Simulation summary

ordered Na<sub>2</sub>Se<sub>0.5</sub>S<sub>0.5</sub> [P4/mmm]; rVV10 (remark: doubtful: it includes the strain energy of another functional's geometry); energy of mixing from Na2Se and Na2S in the Fm-3m structure: 4.597 meV/atom